Relaxed structures from a DFT study of interstitial Ag near the interface of amorphous Al2O3 on amorphous InGaZn4O7

They can include metastable forms and reference structures, such as a clean host or a free molecule. Learned potentials proposed many of the starting structures, and made any amorphous part.

A periodic cell (AgAl52Ga11In11O155Zn44, charge +2, net moment 1 μB), relaxed in r2SCAN:
274
Lattice="11 0 0 0 11 0 0 0 25.5228" pbc="T T T"
O 2.182 0.323 0.009
Al 3.624 1.353 0.045
Zn 3.579 4.4 0.045
Zn 0.557 1.332 0.189
O 5.533 3.91 0.161
O 8.557 7.742 0.181
Al 10.685 4.581 0.357
Zn 2.265 6.953 0.353
Zn 10.518 7.901 0.426
Zn 5.093 8.639 0.381
Ga 6.648 0.498 0.51
In 7.549 5.809 0.647
O 7.002 9.726 0.59
O 3.211 8.834 0.787
Zn 8.614 2.318 1.406
O 2.987 5.597 1.444
O 6.013 7.193 1.436
O 3.961 1.871 1.705
O 10.417 1.565 1.82
O 6.876 1.364 2.119
O 7.757 3.997 2.058
O 0.864 7.605 2.097
In 7.74 8.444 2.126
In 5.707 3.195 2.25
O 10.843 4.474 2.151
Zn 4.457 6.52 2.376
Zn 1.345 5.704 2.573
O 8.718 6.616 2.61
Zn 2.362 8.88 2.606
Zn 10.669 10.895 2.744
Ga 3.052 0.951 3.035
O 9.529 9.356 2.974
O 1.658 10.676 3.011
Zn 0.32 2.775 3.164
O 4.866 4.869 3.304
Zn 10.461 7.656 3.503
In 8.932 4.811 3.643
O 3.785 7.899 3.63
O 6.948 9.574 3.67
Zn 6.292 0.615 3.838
O 2.144 2.405 3.815
O 4.377 10.966 3.843
O 5.474 2.503 4.353
Zn 5.261 8.941 4.427
O 1.926 5.458 4.451
In 3.416 3.841 4.62
Ga 8.648 10.011 4.614
O 10.186 3.368 4.712
O 10.282 0.164 4.777
Zn 5.75 5.721 4.806
O 0.934 8.396 4.849
Zn 1.075 10.359 5.009
O 9.931 6.334 5.092
Zn 2.603 7.282 5.075
O 7.665 0.449 5.342
O 7.561 4.994 5.295
O 6.345 7.355 5.562
Zn 4.248 0.441 5.726
In 0.357 4.828 5.756
Zn 9.419 1.568 5.898
Ga 8.128 6.868 5.912
O 8.896 8.665 5.879
In 6.421 3.196 6.13
O 4.614 4.663 6.066
O 2.378 0.167 6.195
O 5.072 9.7 6.225
In 10.774 7.989 6.571
O 1.782 3.549 6.659
O 3.24 7.673 6.862
Zn 6.648 10.765 6.866
O 5.37 1.42 7.018
Zn 1.471 1.621 6.977
O 8.19 2.482 7.134
Zn 5.268 8.032 7.175
Zn 2.761 9.56 7.435
O 0.523 6.169 7.451
O 10.675 1.423 7.599
O 0.798 9.302 7.736
O 8.604 6.844 7.798
Zn 4.593 5.06 7.949
O 6.148 3.944 8.166
Zn 2.26 6.8 8.261
Zn 4.181 1.206 8.53
Zn 9.683 2.86 8.512
Ga 1.915 3.801 8.51
O 5.624 6.69 8.539
O 6.84 9.754 8.475
Zn 7.248 5.492 8.6
Zn 0.043 10.807 8.644
Zn 6.957 2.272 8.726
O 2.51 2.096 8.897
Zn 10.194 5.732 8.939
O 3.783 10.325 8.909
O 3.06 5.084 9.128
In 8.28 8.467 9.167
O 8.713 4.495 9.336
O 0.312 3.978 9.374
O 9.496 10.092 9.734
O 5.653 1.385 9.922
Zn 5.675 10.323 9.947
O 8.539 2.026 10.043
O 2.513 7.618 9.954
O 10.434 7.117 10.294
Zn 5.261 7.168 10.342
O 1.141 10.946 10.289
Ga 8.528 0.348 10.749
In 2.878 9.589 10.709
O 7.4 7.468 10.798
In 2.128 1.664 10.981
Ga 8.379 3.66 11.06
Ga 1.107 7.228 11.054
O 4.882 8.903 11.08
Zn 3.39 5.046 11.22
O 6.562 3.871 11.325
Zn 0.336 4.352 11.323
Ga 5.37 2.438 11.397
Zn 10.791 9.955 11.383
O 3.668 3.143 11.523
O 7.152 10.455 11.528
O 9.548 4.908 11.819
Zn 9.039 6.991 11.795
O 3.466 0.289 11.857
O 4.899 6.071 11.932
O 1.623 5.694 12.044
O 1.24 8.796 12.01
O 9.695 0.403 12.222
O 0.687 2.637 12.15
Zn 6.465 8.684 12.179
Zn 6.53 5.262 12.698
O 9.522 8.713 12.702
O 8.421 2.641 12.889
Ga 10.159 2.02 13.147
O 5.595 1.641 13.16
Zn 8.403 10.168 13.214
Al 4.101 0.502 13.458
O 8.007 6.239 13.581
Zn 0.168 8.576 13.686
Zn 9.6 5.189 13.772
O 2.754 7.474 13.886
Al 1.788 5.963 13.989
Ga 7.092 2.414 14.136
Zn 1.567 2.617 14.148
Zn 4.3 3.222 14.099
Ag 4.689 6.656 14.059
O 6.465 8.372 14.095
O 2.705 4.4 14.208
O 0.072 6.645 14.155
O 6.181 4.093 14.333
O 0.174 1.194 14.387
O 3.19 1.623 14.37
O 10.523 3.694 14.4
O 4.263 9.953 14.361
O 7.258 10.746 14.615
Al 2.888 8.901 14.934
O 1.293 9.652 14.856
Al 7.65 7.323 14.963
Al 5.857 9.783 15.223
Al 0.36 10.988 15.571
O 7.806 1.946 15.797
O 1.634 5.908 15.895
O 9.138 7.747 15.865
O 9.685 10.395 15.931
Al 8.135 0.242 16.049
O 4.287 5.734 15.963
Al 0.03 6.745 15.999
Al 10.757 3.772 16.13
Al 2.833 4.462 16.121
Al 5.918 4.75 16.084
O 6.701 6.423 16.129
O 1.477 3.203 16.247
O 4.609 3.302 16.178
O 5.372 0.186 16.542
O 10.073 5.388 16.592
O 3.198 8.327 16.576
O 6.485 8.944 16.674
O 7.404 4.204 17.011
O 0.343 8.2 17.047
Al 9.738 8.968 16.996
O 0.843 0.53 17.091
Al 4.843 1.803 17.109
O 9.84 2.88 17.279
Al 1.609 1.97 17.546
Al 3.53 6.527 17.46
Al 7.954 2.559 17.573
Al 8.613 5.332 17.616
O 7.748 0.072 17.77
Al 6.435 7.473 17.766
Al 1.92 8.648 17.825
O 3.287 1.521 17.919
O 3.039 4.777 17.88
Al 6.098 10.274 17.987
O 6.165 2.369 18.207
O 5.067 6.499 18.394
O 7.803 6.615 18.513
O 2.43 7.212 18.646
O 9.471 9.449 18.675
O 2.239 10.037 18.819
O 1.109 2.957 18.916
O 5.913 8.81 19.025
O 8.775 1.936 19.146
Al 10.212 3.074 19.141
O 9.195 4.588 19.157
O 5.111 0.154 19.329
Al 8.953 0.17 19.281
Al 3.348 0.343 19.253
Al 2.513 4.207 19.465
Al 5.747 3.113 19.735
O 3.943 3.132 20.072
O 6.474 4.709 20.062
O 1.141 5.298 20.073
Al 5.204 5.941 20.081
O 0.722 8.417 20.133
Al 9.994 8.528 20.077
Al 8.175 5.638 20.187
O 10.679 0.263 20.26
Al 2.017 6.973 20.351
Al 1.191 10.147 20.419
O 9.289 7.033 20.467
O 3.575 5.597 20.618
Al 5.024 8.663 20.566
O 7.752 10.797 20.569
O 2.451 0.429 20.782
Al 6.111 0.366 20.898
O 10.564 3.022 20.96
O 3.295 8.354 20.98
O 5.89 2.09 21.157
O 5.862 7.181 21.17
Al 0.596 4.359 21.436
Al 10.753 1.421 21.693
O 9.538 9.206 21.665
O 5.288 9.993 21.662
Al 4.219 2.656 21.842
O 2.221 3.752 22.05
O 8.39 5.558 22.043
O 1.834 6.641 22.146
Al 9.03 7.308 22.206
Al 8.399 10.48 22.246
O 0.955 10.078 22.356
O 9.235 1.126 22.529
Al 3.297 5.35 22.513
Al 2.356 0.324 22.583
O 3.959 1.16 22.768
O 4.721 4.104 22.8
Al 2.971 8.086 22.757
O 6.83 0.334 22.985
O 1.075 1.618 22.955
O 10.808 4.808 22.974
O 7.63 7.96 23.002
O 4.214 6.847 23.149
Al 5.975 7.238 23.081
Al 8.973 4.576 23.349
O 10.439 7.498 23.288
O 7.561 3.387 23.391
Al 10.618 9.321 23.381
Al 5.065 10.572 23.394
Al 7.897 1.668 23.549
O 3.256 9.856 23.498
Al 0.821 6.358 23.667
Al 1.656 3.27 23.788
O 8.962 9.952 23.915
Al 6.046 4.228 23.983
O 2.291 5.1 24.093
O 5.754 8.877 24.099
O 6.535 5.894 24.198
O 1.938 7.873 24.232
Al 7.7 8.889 24.567
O 3.039 2.745 24.762
Al 2.123 9.575 25.024
O 5.051 0.416 25.088
O 0.408 3.166 25.121
O 9.078 4.731 25.132
O 0.298 9.548 25.097
O 8.012 1.48 25.275
O 0.349 6.146 25.438

A periodic cell (AgAl52Ga11In11O155Zn44, charge +1), relaxed in r2SCAN:
274
Lattice="11 0 0 0 11 0 0 0 25.5228" pbc="T T T"
O 2.178 0.319 0.003
Al 3.621 1.348 0.045
Zn 3.575 4.397 0.045
Zn 0.551 1.327 0.183
O 5.527 3.904 0.166
O 8.555 7.74 0.178
Al 10.681 4.577 0.355
Zn 2.258 6.951 0.358
Zn 10.514 7.899 0.429
Zn 5.088 8.631 0.379
Ga 6.645 0.494 0.511
O 7.001 9.723 0.587
In 7.549 5.805 0.655
O 3.208 8.832 0.788
Zn 8.61 2.308 1.415
O 2.983 5.594 1.444
O 6.006 7.189 1.436
O 3.957 1.862 1.706
O 10.415 1.556 1.817
O 6.871 1.356 2.121
O 7.752 3.986 2.061
O 10.841 4.467 2.147
O 0.861 7.598 2.097
In 7.738 8.439 2.122
In 5.7 3.187 2.258
Zn 4.454 6.51 2.382
Zn 1.342 5.697 2.575
O 8.7 6.599 2.593
Zn 2.361 8.876 2.61
Zn 10.675 10.885 2.745
Ga 3.047 0.942 3.039
O 9.53 9.346 2.96
O 1.655 10.667 3.015
Zn 0.314 2.767 3.162
O 4.852 4.859 3.309
Zn 10.461 7.652 3.511
In 8.923 4.804 3.647
O 3.781 7.893 3.627
O 6.948 9.576 3.657
Zn 6.284 0.612 3.844
O 2.139 2.402 3.805
O 4.374 10.959 3.838
O 5.479 2.497 4.353
Zn 5.27 8.922 4.425
O 1.922 5.453 4.451
In 3.402 3.829 4.639
Ga 8.644 10.008 4.603
O 10.179 3.357 4.706
O 10.276 0.157 4.768
Zn 5.739 5.704 4.816
O 0.92 8.378 4.851
Zn 1.056 10.338 5.034
O 9.925 6.315 5.072
Zn 2.597 7.281 5.076
O 7.668 0.446 5.338
O 7.555 4.984 5.299
O 6.338 7.348 5.542
Zn 4.244 0.42 5.73
In 0.351 4.814 5.753
O 8.893 8.648 5.844
Zn 9.42 1.561 5.903
Ga 8.115 6.86 5.908
In 6.419 3.177 6.144
O 4.613 4.645 6.072
O 2.377 0.156 6.186
O 5.097 9.699 6.207
O 1.785 3.536 6.64
In 10.753 7.967 6.579
O 3.241 7.685 6.852
Zn 6.658 10.768 6.874
O 5.366 1.409 7.009
Zn 1.483 1.603 6.996
O 8.189 2.466 7.144
Zn 5.285 8.057 7.189
O 0.52 6.155 7.439
Zn 2.732 9.552 7.453
O 10.674 1.429 7.587
O 0.76 9.341 7.679
O 8.626 6.848 7.782
Zn 4.606 5.053 7.959
O 6.157 3.938 8.169
Zn 2.274 6.772 8.236
Zn 4.193 1.197 8.538
Zn 9.69 2.856 8.525
Ga 1.918 3.789 8.498
O 5.644 6.685 8.506
O 6.835 9.702 8.451
Zn 7.258 5.494 8.616
Zn 0.025 10.817 8.652
Zn 6.978 2.287 8.761
O 2.508 2.08 8.871
O 3.785 10.315 8.894
Zn 10.199 5.719 8.953
O 3.055 5.078 9.1
In 8.304 8.458 9.186
O 8.713 4.488 9.342
O 0.317 3.97 9.366
O 9.488 10.105 9.737
O 5.668 1.365 9.917
O 2.477 7.636 9.902
Zn 5.696 10.305 9.94
O 8.561 2.022 10.06
Zn 5.275 7.122 10.328
O 10.419 7.126 10.279
O 1.14 10.949 10.271
In 2.887 9.573 10.704
Ga 8.531 0.352 10.786
O 7.418 7.454 10.794
In 2.127 1.647 10.98
Ga 1.105 7.224 11.037
O 4.892 8.88 11.045
Ga 8.384 3.656 11.091
Zn 3.384 5.019 11.236
O 6.575 3.837 11.336
Zn 0.353 4.345 11.332
Ga 5.374 2.424 11.398
Zn 10.791 9.957 11.392
O 3.658 3.106 11.477
O 7.16 10.431 11.529
O 3.474 0.268 11.845
O 9.566 4.902 11.819
O 4.899 6.001 11.833
Zn 9.043 6.989 11.822
O 1.624 5.697 12.024
O 1.24 8.804 11.966
O 0.679 2.622 12.143
O 9.699 0.386 12.249
Zn 6.452 8.656 12.166
Zn 6.465 5.264 12.723
O 9.569 8.693 12.729
O 8.428 2.623 12.899
O 5.598 1.625 13.153
Ga 10.164 2.013 13.164
Zn 8.412 10.114 13.245
Al 4.103 0.499 13.447
O 8.013 6.224 13.579
Zn 0.264 8.546 13.682
Zn 9.623 5.197 13.775
O 2.693 7.527 13.884
Al 1.849 5.999 14.016
Ag 4.817 6.854 14.025
Ga 7.096 2.392 14.146
Zn 4.306 3.227 14.111
O 6.577 8.445 14.092
Zn 1.568 2.643 14.15
O 2.702 4.397 14.209
O 0.092 6.616 14.18
O 3.181 1.627 14.335
O 6.192 4.064 14.341
O 0.185 1.208 14.407
O 10.518 3.687 14.412
O 4.293 9.961 14.358
O 7.28 10.802 14.622
Al 2.907 8.894 14.93
O 1.318 9.682 14.875
Al 7.681 7.315 14.959
Al 5.883 9.814 15.222
Al 0.379 10.999 15.585
O 7.823 1.963 15.821
O 1.677 5.922 15.939
O 9.153 7.75 15.88
O 9.701 10.403 15.945
O 4.303 5.701 15.981
Al 0.064 6.738 16.015
Al 8.162 0.262 16.064
Al 10.766 3.777 16.138
Al 2.884 4.454 16.135
Al 5.9 4.778 16.064
O 4.598 3.271 16.172
O 6.747 6.435 16.151
O 1.487 3.215 16.262
O 5.379 0.195 16.549
O 10.083 5.394 16.607
O 3.225 8.346 16.584
O 6.473 8.954 16.677
O 7.386 4.216 17.021
Al 9.758 8.97 16.997
O 0.837 0.545 17.114
Al 4.845 1.802 17.118
O 0.36 8.203 17.057
O 9.847 2.889 17.289
Al 3.534 6.505 17.436
Al 1.611 1.984 17.556
Al 7.953 2.585 17.579
Al 8.594 5.356 17.602
O 7.755 0.061 17.778
Al 6.435 7.476 17.76
Al 1.947 8.643 17.813
O 3.286 1.52 17.932
O 3.051 4.752 17.912
Al 6.101 10.271 17.981
O 6.165 2.366 18.221
O 5.062 6.522 18.405
O 7.796 6.623 18.54
O 2.439 7.204 18.642
O 9.485 9.447 18.681
O 2.236 10.029 18.827
O 1.105 2.951 18.94
O 5.935 8.819 19.037
O 8.777 1.935 19.148
Al 10.207 3.081 19.14
O 9.18 4.59 19.149
O 5.106 0.15 19.329
Al 8.954 0.168 19.277
Al 3.343 0.338 19.253
Al 2.509 4.199 19.478
Al 5.742 3.114 19.741
O 3.941 3.121 20.096
O 6.464 4.708 20.073
O 1.137 5.301 20.079
Al 5.198 5.944 20.076
Al 10 8.52 20.08
Al 8.17 5.643 20.18
O 0.727 8.412 20.155
O 10.682 0.262 20.271
Al 2.02 6.97 20.345
Al 1.191 10.143 20.42
O 9.308 7.021 20.476
O 3.575 5.592 20.632
Al 5.031 8.66 20.564
O 7.757 10.801 20.574
O 2.454 0.42 20.789
Al 6.111 0.359 20.88
O 10.547 3.03 20.969
O 3.303 8.35 20.984
O 5.898 2.082 21.163
O 5.859 7.178 21.178
Al 0.584 4.365 21.438
Al 10.749 1.427 21.691
O 9.535 9.201 21.667
O 5.294 9.993 21.663
Al 4.234 2.643 21.85
O 8.378 5.559 22.045
O 2.204 3.758 22.056
O 1.834 6.642 22.149
Al 9.03 7.305 22.208
Al 8.401 10.481 22.248
O 0.957 10.072 22.367
O 9.236 1.126 22.537
Al 3.292 5.345 22.513
Al 2.354 0.318 22.586
O 3.958 1.154 22.778
O 4.715 4.094 22.812
Al 2.972 8.079 22.757
O 6.833 0.327 23.002
O 1.074 1.615 22.954
O 10.798 4.816 22.977
O 7.629 7.956 23.005
Al 5.973 7.232 23.08
O 4.213 6.839 23.159
Al 8.965 4.578 23.348
O 10.436 7.497 23.294
O 7.556 3.384 23.397
Al 10.617 9.318 23.383
Al 5.068 10.569 23.393
O 3.258 9.85 23.5
Al 7.896 1.665 23.555
Al 0.819 6.357 23.667
Al 1.652 3.267 23.787
O 8.963 9.949 23.918
Al 6.043 4.224 23.991
O 2.287 5.098 24.099
O 5.752 8.871 24.1
O 6.533 5.89 24.204
O 1.936 7.87 24.235
Al 7.699 8.887 24.566
O 3.031 2.741 24.767
Al 2.121 9.571 25.022
O 5.048 0.411 25.091
O 0.401 3.162 25.116
O 9.073 4.728 25.133
O 0.297 9.545 25.101
O 8.012 1.478 25.28
O 0.344 6.143 25.439

A periodic cell (AgAl52Ga11In11O155Zn44, charge +1), relaxed in r2SCAN:
274
Lattice="11 0 0 0 11 0 0 0 25.5228" pbc="T T T"
Al 3.63 1.337 0.033
Zn 3.544 4.355 0.05
Zn 0.564 1.31 0.206
O 5.498 3.854 0.178
O 8.576 7.74 0.194
Al 10.697 4.549 0.351
Zn 2.254 6.964 0.403
Zn 5.1 8.637 0.415
Ga 6.652 0.492 0.52
Zn 10.529 7.878 0.45
O 7.019 9.722 0.596
In 7.582 5.809 0.691
O 3.215 8.832 0.801
Zn 8.618 2.314 1.415
O 2.994 5.573 1.438
O 6.024 7.191 1.449
O 3.936 1.879 1.688
O 10.422 1.554 1.826
O 6.873 1.372 2.118
O 7.751 3.983 2.073
O 10.853 4.452 2.143
O 0.882 7.588 2.088
In 7.755 8.444 2.141
In 5.688 3.188 2.275
Zn 4.462 6.505 2.376
Zn 1.351 5.679 2.575
O 8.711 6.595 2.579
Zn 2.359 8.898 2.634
Zn 10.709 10.892 2.782
Ga 3.045 0.954 3.038
O 9.546 9.355 2.969
O 1.666 10.682 3.022
Zn 0.332 2.764 3.171
O 4.873 4.872 3.327
Zn 10.491 7.672 3.518
In 8.944 4.809 3.644
O 3.799 7.902 3.608
O 6.96 9.589 3.663
Zn 6.324 0.612 3.831
O 2.161 2.434 3.8
O 4.409 10.973 3.78
O 5.456 2.496 4.388
O 1.946 5.466 4.44
Zn 5.245 8.98 4.414
Ga 8.661 10.025 4.613
O 10.202 3.37 4.713
In 3.424 3.848 4.664
O 10.287 0.181 4.781
Zn 5.74 5.771 4.824
O 0.941 8.391 4.822
O 9.953 6.322 5.045
Zn 2.611 7.292 5.056
Zn 1.038 10.349 5.17
O 7.676 0.46 5.341
O 7.562 5.02 5.27
O 6.37 7.404 5.545
Zn 4.325 0.598 5.642
In 0.376 4.84 5.748
O 8.928 8.665 5.836
Zn 9.441 1.606 5.89
Ga 8.141 6.873 5.901
O 2.462 0.304 6.107
O 4.651 4.675 6.085
In 6.456 3.261 6.162
O 5.03 9.787 6.182
O 1.845 3.614 6.648
In 10.785 7.979 6.578
O 3.277 7.736 6.804
Zn 6.638 10.818 6.872
O 5.421 1.488 7.018
Zn 1.538 1.681 6.988
O 8.213 2.498 7.13
Zn 5.362 8.161 7.196
Zn 2.895 9.648 7.281
O 0.585 6.191 7.423
O 0.82 9.534 7.425
O 10.721 1.527 7.56
O 8.726 6.87 7.728
Zn 4.681 5.13 7.963
O 6.25 4.053 8.204
Zn 2.362 6.827 8.203
O 6.756 9.643 8.39
Zn 4.241 1.26 8.528
Zn 9.72 2.896 8.525
Ga 1.984 3.878 8.506
O 5.61 6.771 8.489
Zn 0.04 10.87 8.566
Zn 7.017 2.365 8.754
Zn 7.314 5.631 8.803
O 3.829 10.379 8.834
O 2.564 2.158 8.86
Zn 10.249 5.748 8.924
O 3.127 5.159 9.124
In 8.331 8.505 9.099
O 8.801 4.486 9.336
O 0.406 4.033 9.409
O 9.496 10.154 9.63
O 2.371 7.723 9.848
O 5.693 1.451 9.905
Zn 5.697 10.318 9.979
O 8.573 2.065 10.074
O 1.113 0.031 10.21
O 10.432 7.167 10.232
Zn 5.526 7.269 10.339
O 7.522 7.092 10.399
In 2.78 9.671 10.537
Ga 8.526 0.371 10.755
In 2.137 1.743 10.93
Ga 1.076 7.275 11.04
O 4.74 8.913 11.019
Ga 8.42 3.714 11.088
Zn 3.469 5.177 11.216
Ga 5.394 2.541 11.349
Zn 10.749 9.962 11.309
O 7.138 10.391 11.332
O 6.603 3.954 11.365
Zn 0.379 4.41 11.364
O 3.689 3.243 11.473
O 3.484 0.338 11.719
Zn 8.969 6.965 11.705
O 9.587 4.973 11.836
O 4.923 6.257 11.961
O 1.179 8.855 11.972
O 0.678 2.647 12.126
O 1.668 5.774 12.054
O 9.707 0.351 12.173
O 9.378 8.651 12.614
Zn 6.467 5.347 12.77
Zn 4.785 8.29 12.77
O 8.487 2.688 12.905
Ga 10.162 1.904 13.037
Zn 7.811 9.688 13.013
O 5.613 1.681 13.098
Al 4.102 0.59 13.318
O 7.994 6.253 13.632
Zn -0.001 8.637 13.631
Zn 9.648 5.304 13.788
O 2.867 7.617 13.805
Al 1.905 6.079 13.995
Ga 7.123 2.412 14.107
Zn 1.512 2.755 14.108
Zn 4.309 3.231 14.097
O 6.377 8.381 14.096
O 3.111 1.672 14.193
O 2.789 4.481 14.248
O 0.179 6.756 14.226
O 4.262 10.003 14.175
O 10.72 3.924 14.407
O 6.209 4.07 14.367
O 0.052 1.382 14.496
Ag 4.757 6.609 14.513
O 7.19 10.687 14.595
O 1.181 9.771 14.69
Al 2.781 9.063 14.829
Al 7.589 7.329 15.002
Al 5.768 9.791 15.264
Al 0.317 0.06 15.538
O 7.803 1.897 15.78
O 9.047 7.795 15.902
O 9.694 10.41 15.947
Al 8.117 0.18 15.985
O 1.781 5.955 15.953
Al 0.18 6.734 16.046
O 4.626 3.172 16.15
Al 10.802 3.801 16.131
Al 5.959 4.655 16.134
Al 2.87 4.415 16.183
O 6.7 6.375 16.191
O 1.508 3.204 16.293
O 4.336 5.549 16.288
O 3.196 8.723 16.458
O 5.327 0.128 16.551
O 10.16 5.433 16.665
O 6.38 8.873 16.69
O 7.461 4.168 17.034
O 0.387 8.227 17.024
Al 9.766 8.967 16.979
O 0.898 0.508 17.058
Al 4.85 1.739 17.137
O 9.866 2.901 17.263
Al 7.996 2.513 17.534
Al 1.627 1.949 17.572
Al 8.669 5.309 17.642
Al 2.013 8.693 17.731
O 7.737 10.988 17.733
Al 3.593 6.208 17.766
Al 6.445 7.414 17.812
O 3.3 1.492 17.967
O 2.995 4.571 18.043
Al 6.09 10.201 17.981
O 6.191 2.326 18.206
O 5.121 6.45 18.582
O 7.823 6.558 18.56
O 2.48 7.234 18.6
O 9.505 9.407 18.68
O 2.224 10.006 18.86
O 1.096 2.848 18.997
O 8.807 1.867 19.092
Al 10.222 3.026 19.144
O 5.979 8.767 19.074
O 9.221 4.543 19.184
O 5.12 0.103 19.329
Al 8.96 0.107 19.253
Al 3.351 0.297 19.277
Al 5.796 3.038 19.75
Al 2.496 4.066 19.657
O 6.517 4.622 20.13
O 1.128 5.297 20.067
Al 10.012 8.479 20.085
O 3.999 3.028 20.165
Al 8.205 5.594 20.208
Al 5.257 5.846 20.232
O 0.736 8.376 20.179
O 10.69 0.233 20.278
Al 2.001 6.971 20.335
Al 1.194 10.117 20.435
O 9.34 6.972 20.496
Al 5.062 8.584 20.587
O 7.783 10.755 20.567
O 3.592 5.518 20.654
O 2.476 0.379 20.813
Al 6.136 0.279 20.873
O 10.514 3.019 20.983
O 3.332 8.283 20.983
O 5.99 2.008 21.171
O 5.903 7.127 21.248
Al 0.508 4.4 21.433
Al 10.757 1.412 21.687
O 9.537 9.161 21.667
O 5.32 9.93 21.671
Al 4.372 2.557 21.887
O 2.137 3.775 21.987
O 8.37 5.541 22.067
O 1.838 6.621 22.148
Al 9.039 7.287 22.226
Al 8.428 10.456 22.252
O 0.967 10.043 22.38
O 9.244 1.105 22.535
Al 3.273 5.301 22.518
Al 2.371 0.284 22.6
O 4.006 1.091 22.785
O 4.73 4.048 22.82
Al 2.989 8.033 22.765
O 1.094 1.593 22.931
O 6.856 0.275 23.016
O 10.766 4.816 22.991
O 7.647 7.928 23.047
Al 5.989 7.201 23.141
O 4.223 6.785 23.172
O 10.451 7.478 23.306
O 7.548 3.355 23.414
Al 8.945 4.563 23.377
Al 10.639 9.291 23.402
Al 5.088 10.519 23.406
O 3.275 9.807 23.497
Al 7.906 1.635 23.559
Al 1.646 3.234 23.748
Al 0.83 6.337 23.682
O 8.992 9.932 23.921
Al 6.041 4.195 24.031
O 2.273 5.047 24.077
O 5.757 8.838 24.126
O 6.549 5.854 24.245
O 1.957 7.833 24.246
Al 7.724 8.883 24.586
O 3.041 2.71 24.713
Al 2.137 9.547 25.023
O 5.057 0.384 25.101
O 0.41 3.135 25.099
O 0.318 9.514 25.112
O 9.077 4.7 25.157
O 8.028 1.459 25.285
O 0.357 6.118 25.446
O 2.187 0.306 25.489
